crystal	space group	theory	remark	ΔH_mix relative to YTaO4 (P2/c) and LaTaO4 (P2/c) [meV/atom]
LaYTa2O8	P2, monoclinic	PBEsol	doubtful: it includes the strain energy of another functional's geometry	13.93